With r2SCAN+rVV10, we obtain for AlGa2Nb (I-4m2, no. 119) a formation energy from the elements of -0.4 eV per atom. With DFT (r2SCAN), we obtain for Mn4Fe3CuAs4 (P-42m) a formation energy from the elements of -0.3 eV per atom. With DFT (r2SCAN), we obtain for Bi3O6Y (Fmm2, no. 42) a formation energy from the elements of -1.9 eV per atom. With DFT (r2SCAN), we obtain for CaO5Sr4 (P2/m, no. 10) a formation energy from the elements of -2.9 eV per atom. Calculations on PbSe2O5 (lead diselenite) (C2/c, no. 15) with r2SCAN+rVV10 yield a formation energy from the elements of -1.0 eV per atom. With r2SCAN+rVV10, we obtain for GeSb7Te4 (P-3m1, no. 164) a formation energy from the elements of 0.0 eV per atom. With r2SCAN+U, we obtain for CrFeO5P (Pnma, no. 62) a formation energy from the elements of -2.3 eV per atom. Calculations on BSe (boron monoselenide) (R3m, no. 160) with rev-vdW-DF2 yield a formation energy from the elements of -0.1 eV per atom. Calculations on Sb2ScZnZr4 (I4/mcm, no. 140) with r2SCAN+rVV10 yield a formation energy from the elements of -0.7 eV per atom. With r2SCAN+rVV10, we obtain for AsSe2 (C2/m, no. 12) a formation energy from the elements of -0.1 eV per atom. With hybrid DFT (HSE06), we obtain for ZnO (I-43m) a formation energy from the elements of -1.4 eV per atom. As measured, ZnO (zincite, P63mc) has a formation enthalpy of -348.3 kJ/mol (298 K). With r2SCAN+U, we obtain for O6RuTi2 (P4_2/mnm, no. 136) a formation energy from the elements of -2.6 eV per atom. With DFT (r2SCAN), we obtain for InNi4Tb (F-43m, no. 216) a formation energy from the elements of -0.4 eV per atom. Calculations on Cd2InO6Ta (R3, no. 146) (spin polarization neglected) with DFT (r2SCAN) yield a formation energy from the elements of -2.1 eV per atom. Calculations on BaGe4Re10Ta24 (P4/mmm, no. 123) with r2SCAN+rVV10 yield a formation energy from the elements of -0.3 eV per atom. With r2SCAN+U, we obtain for CoMo11O48Sr12 (C2, no. 5) a formation energy from the elements of -2.6 eV per atom.